Simulation summary

Task: estimate the ωB97X-D3(BJ) result for gaseous BI2⁻ (singlet, anion of: boron diiodide).
Answer: central atom–ligand distance d(B–I) 2.330 Å and iodine–boron–iodine angle 102 °